First-principles data

At the r²SCAN level, Si migration by the vacancy mechanism in Au (space group Fm-3m) (on Au's site, paired with a vacancy of Au) (remark: not checked against measurements) shows a highest saddle-point energy for solute jumps, relative to the most stable solute–vacancy pair of 0.03 eV.